DFT results

Compound & Space group & Theory & Result \\
\hline
Cs3TlCo2Br8 & P-3m1 & r2SCAN+U+rVV10 & energy above the convex hull 53 meV/atom; calculated density 4.24 g/cm^3; ΔE$_{f}$ with SOC -1.283 eV/atom \\
Ni$_{2}$AlSi$_{3}$ & C222$_{1}$, No. 20 & DFT-r2SCAN & wavelength of the reflectance dip 660 nm; reflectance at the local minimum of the reflection spectrum 44 % \\